Formula & Space group & Case & Method & Remark & Result \\
\hline
cubic sodium bismuthide & - & (110)-oriented surface, 10.7 Å film & PBE & doubtful: it includes the strain energy of another functional's geometry & surface energy σ 0.31 J/m² \\
Rb2SbCl6 & Fm-3m, #225 & (111)-oriented surface, 5.8 Å film & PBEsol & - & mean NN distance 2.702 Å; distance between the top and bottom atomic planes of the slab 2.852 Å; minimum atomic pair distance r_min 2.517 Å \\
WMoS3Se & Cm, #8 & two-dimensional crystal, 1 layer & r2SCAN+D3(BJ) & doubtful & ionization potential 6.06 eV \\
ordered Hf0.5Zr0.5S2 & Pc, #7 & - & PBEsol & - & cell volume per atom 19.3 Å³ per atom \\